At the DFT (r2SCAN) level, triclinic K4O4Pb (P-1, No. 2) shows a mean atoms-in-molecules (AIM) basin volume for K of 20.9 Å3, a mean atoms-in-molecules (AIM) basin volume for Pb of 20.4 Å3 and a mean atoms-in-molecules (AIM) basin volume for O of 20.0 Å3.
At the r2SCAN+rVV10 level, triclinic C21H14O2Se (P1, No. 1) shows a mean atoms-in-molecules (AIM) basin volume for C of 10.8 Å3, a mean atoms-in-molecules (AIM) basin volume for H of 6.5 Å3, a mean atoms-in-molecules (AIM) basin volume for O of 16.0 Å3 and a mean atoms-in-molecules (AIM) basin volume for Se of 28.2 Å3.